DFT results

In the lab, InSe (rock-salt, Fm-3m) shows a bulk modulus of 51.2 GPa (high-pressure phase, equation of state extrapolated to zero pressure, powder XRD). rock-salt InSe (space group Fm-3m) (at a pressure of 1.5 GPa) was studied in PET-MAD-S 1.6 (machine-learned potential), where its bulk modulus B equals 59 GPa.
Within EAM (force field), Co6NiPt (space group C2/m) is found to have a bulk modulus B of 182 GPa.
Within PET-OMat-S (machine-learned potential), MoPdPt (space group Cmmm) is found to have a bulk modulus B of 210 GPa.
Within r2SCAN, AlYCu2 (space group Fm-3m) is found to have a bulk modulus B of 101 GPa.
Within PBEsol, HfLa2Sn2 (space group Immm) is found to have a bulk modulus B of 69 GPa.
Ta2Zn2C (space group R-3m) was studied in r2SCAN, where its bulk modulus B equals 143 GPa.
Within SevenNet-l3i5 (machine-learned potential), MgMnO6Sn2 (space group R3) is found to have a bulk modulus B of 139 GPa.
Within PET-OMat-S+D3(BJ) (machine-learned potential), CSe2 (space group Pa-3) is found to have a bulk modulus B of 9 GPa.
Within MACE-MPA-0 (machine-learned potential), MgAlGaHfO6 (space group R3) is found to have a bulk modulus B of 164 GPa.
Within PBEsol, ReW8 (space group I4/mmm) is found to have a bulk modulus B of 331 GPa.
1T-TiSe2 (space group P-3m1) (at 0.5 GPa) was studied in HSE06+D3(BJ), where its bulk modulus B equals 50 GPa.
Within PBEsol, Br6CaLi2Mg (space group R3) (using the Li2CaMgCl6 cell parameters) is found to have a bulk modulus B of 60 GPa.
Within vdW-DF-cx, Ta3Zn (space group Pm-3n) is found to have a bulk modulus B of 199 GPa.
Within PET-OMAD-S (machine-learned potential), P2SiZr6 (space group P-62m) is found to have a bulk modulus B of 128 GPa.
Mo3AlC2 (space group P63/mmc) (on the lattice of Mo3GaC2) was studied in PET-OMat-S (machine-learned potential), where its bulk modulus B equals 206 GPa.
Within LDA, CrMn2Si (space group I4/mmm) (remark: doubtful) is found to have a bulk modulus B of 255 GPa.